TlBiSe2 in R-3m by HSE06 -> HSE06 hole DOS mass 0.16 m₀, electron density-of-states effective mass (HSE06) 0.12 m₀, valence-band N_v*K* at the HSE06 level 0.8, m_h* in the lightest direction (HSE06) 0.18 m₀, maximum effective mass of holes over all directions with the HSE06 hybrid functional 0.19 m₀, minimum vertical separation between the two highest valence bands near the VBM (HSE06) 0.78 eV
CdSn2I6 in C2/m by HSE06 with spin-orbit coupling where it matters, at 300 K -> HSE06 hole DOS mass 1.92 m₀
W3Mo3S20 in Pm, carriers: holes by HSE06 with spin-orbit coupling where it matters, at 300 K -> HSE06 hole DOS mass 0.77 m₀
NbV3O10 in P-4m2 by HSE06 with spin-orbit coupling where it matters, at 300 K -> HSE06 hole DOS mass 2.28 m₀
Ag8SF6 in R-3 by HSE06 with spin-orbit coupling where it matters, at 300 K -> HSE06 hole DOS mass 3.42 m₀, electron density-of-states effective mass (HSE06) 0.40 m₀
Mg3As2 in P4_2/nmc by HSE06 with spin-orbit coupling where it matters, at 300 K -> HSE06 hole DOS mass 1.25 m₀
Be2(NH3)B4N4F4 in R3 by HSE06 with spin-orbit coupling where it matters, at 300 K -> HSE06 hole DOS mass 3.53 m₀
AsTeSe2 in P1 by HSE06 with spin-orbit coupling where it matters, at 300 K -> HSE06 hole DOS mass 0.81 m₀, electron density-of-states effective mass (HSE06) 0.59 m₀